Calculated properties

formula & symmetry & functional & position of the reflectivity dip [nm] & reflectance at the local minimum of the reflection spectrum [%] \\
\hline
intermetallic Ga$_{2}$SnBi$_{2}$ & I4/mmm & r²SCAN+rVV10 & 460 & 76 \\